{"compound": "Ruddlesden-Popper barium orthoplumbate (0 0 1) surface", "space_group": "I4/mmm", "system": "6.6 Å slab", "method": "DFT-PBEsol", "surface energy per unit area [J m⁻²]": 0.61}
{"compound": "AgCuF₄ (0 0 1) surface", "space_group": "P2₁/c", "system": "11.4 Å slab", "method": "PET-MAD-S 1.6 (machine-learned potential)", "surface energy per unit area [J m⁻²]": 0.22}
{"compound": "PdAu₄ (0 0 1) surface", "space_group": "C2/m", "system": "12.0 Å slab", "method": "PET-OMat-S (machine-learned potential)", "surface energy per unit area [J m⁻²]": 0.86}
{"compound": "Ta₅NbN₆ (10-10) surface", "space_group": "P-62m", "system": "4.5 Å slab", "method": "DFT-r2SCAN", "surface energy per unit area [J m⁻²]": 3.52}
{"compound": "Pb4TeSSe2", "space_group": "P4mm", "system": "(110) surface, 15.4 Å film", "method": "PET-MAD-S 1.6 (machine-learned potential)", "surface energy per unit area [J m⁻²]": 0.19}
{"compound": "AlIn₅As₆ (0 1 0) surface", "space_group": "Cm", "system": "6.4 Å slab", "method": "DFT-PBE", "remark": "doubtful: it includes the strain energy of another functional's geometry", "surface energy per unit area [J m⁻²]": 0.52}
{"compound": "NbBi (1 1 0) surface", "space_group": "I4₁md", "system": "8.2 Å slab", "method": "DFT-r2SCAN", "remark": "doubtful: it includes the strain energy of another functional's geometry", "surface energy per unit area [J m⁻²]": 0.80}
{"compound": "hexagonal cadmium telluride (11-20) surface", "space_group": "P6₃mc", "system": "6.9 Å slab", "method": "PET-OMAD-S (machine-learned potential)", "surface energy per unit area [J m⁻²]": 0.24}
{"compound": "Zr₃N₂ (0001) surface", "space_group": "R-3c", "system": "10.4 Å slab", "method": "DFT-r2SCAN", "remark": "doubtful: it includes the strain energy of another functional's geometry", "surface energy per unit area [J m⁻²]": 2.64}
{"compound": "MoSi2-type Au₂Al (1 1 0) surface", "system": "4.7 Å slab", "method": "DFT (LDA)", "surface energy per unit area [J m⁻²]": 0.98}
{"compound": "GaAl₃S₆ (0 1 0) surface", "space_group": "Cm", "system": "5.4 Å slab", "method": "DFT-r2SCAN", "remark": "doubtful: it includes the strain energy of another functional's geometry", "surface energy per unit area [J m⁻²]": 0.37}
{"compound": "Cs₆O₂ICl (11-20) surface", "space_group": "P-6m2", "system": "8.1 Å slab", "method": "SCAN", "remark": "doubtful: it includes the strain energy of another functional's geometry", "surface energy per unit area [J m⁻²]": 0.09}
{"compound": "WGeSi (0 1 0) surface", "space_group": "Cmcm", "system": "16.1 Å slab", "method": "PET-MAD-S 1.6 (machine-learned potential)", "surface energy per unit area [J m⁻²]": 1.64}
{"compound": "L10 NiFe", "space_group": "P4/mmm", "system": "(110) surface, 10.7 Å film", "method": "EAM (force field)", "surface energy per unit area [J m⁻²]": 1.90}
{"compound": "Au", "space_group": "Fm-3m", "system": "(311) surface, 13.8 Å film", "method": "revPBE", "remark": "doubtful: it includes the strain energy of another functional's geometry", "surface energy per unit area [J m⁻²]": 1.07, "observed": "Au (Fm-3m): mean surface energy 1.4 J/m² (solid-vapor)"}
{"compound": "SrZrAg2Ga2", "space_group": "Imm2", "system": "(100) surface, 6.4 Å film", "method": "MACE-MPA-0 (machine-learned potential)", "surface energy per unit area [J m⁻²]": 0.97}